{"compound": "Mo Σ7 (321)[-111] symmetric tilt GB (bcc) containing Cl", "system": "Mo substitutional site, 1.6 Å off the boundary plane, 1 solute/0.93 nm²", "method": "DFT (r2SCAN)", "remark": "this method missed its lab check", "segregation energy relative to a substitutional site in bulk Mo (negative = favorable segregation) [eV]": -1.70}